We ran r2SCAN ΔSCF on r2SCAN+rVV10 geometries on a surface W atom (bonded to H and 10 W, and to C of the adsorbate; level with the adsorbate-free surface's top heavy atom; one of 3 alike) beside reacted AlEt3 (split into C2H5Al (on W) and 2 × C2H5 (on W)) on bare W(110) surface (coverage 0.88 × 10¹⁴ cm⁻²) (remark: its lab check passed, but had no case like this; other products may be lower) and found that its core-level W 4f7/2 binding energy (from the Fermi level, calibrated to one measured line) is 31.26 eV, its core-level W 4f7/2 binding-energy shift (relative to the substrate's own line) is -0.13 eV, its initial-state part of the W 4f7/2 shift (relative to the substrate's own line) is 0.04 eV and its final-state (screening) part of the W 4f7/2 shift (relative to the substrate's own line) is -0.17 eV.